DFT results

We ran r²SCAN on SrLa4Ti4O15 in P321 and found that its shear modulus is 73 GPa and its Young's modulus is 192 GPa. When perovskite KCuF3 in I4/mcm is calculated with r2SCAN+rVV10, the shear modulus is 34 GPa and the Young's modulus is 87 GPa. When WBeB in I41md is calculated with PBEsol, the shear modulus is 199 GPa and the Young's modulus is 485 GPa. We ran r²SCAN on LuSF in Pnma and found that its shear modulus is 58 GPa and its Young's modulus is 145 GPa.